First-principles data

crystal & space group & system & functional & result \\
\hline
Fe2Pt3Ni & P2/m & (001) surface, 19.8 Å film & RPBE & mean density of states in a window of roughly ±0.2 eV centred on EF 1.003 states/eV per atom; spin polarization near the Fermi level -59.01 %; max. atomic spin moment ms 3.112 μ_B \\
tetragonal ordered Hf0.5Ti0.5C & P4/mmm & - & PW91 & mean density of states in a window of roughly ±0.2 eV centred on EF 0.149 states/eV per atom \\
tetragonal Ta2NbC3 & I4/mmm & - & PBEsol & mean density of states in a window of roughly ±0.2 eV centred on EF 0.288 states/eV per atom \\
orthorhombic Co3Cu2 & Immm & - & vdW-DF-cx & mean density of states in a window of roughly ±0.2 eV centred on EF 1.063 states/eV per atom; spin polarization near the Fermi level -68.87 %; max. atomic spin moment ms 1.593 μ_B \\
rhombohedral TaNbCN(11-20) surface & R3m & t_film = 6.3 Å & PBE & mean density of states in a window of roughly ±0.2 eV centred on EF 0.563 states/eV per atom \\
body-centered cubic Mo & - & - & WC & mean density of states in a window of roughly ±0.2 eV centred on EF 0.629 states/eV per atom; average Fermi velocity 7.856 10⁵ m/s \\
W2CoB2 & Immm & (100) surface, 4.7 Å film & LDA & mean density of states in a window of roughly ±0.2 eV centred on EF 0.850 states/eV per atom \\
orthorhombic RuNi2Si6(001) surface & Immm & t_film = 5.8 Å & PBE & mean density of states in a window of roughly ±0.2 eV centred on EF 0.522 states/eV per atom \\